Computed values

According to DFT (r2SCAN), the rubidium vanadium tungsten bromide RbVWBr6 (space group P3m1) has a calculated smallest direct gap of 1.92 eV.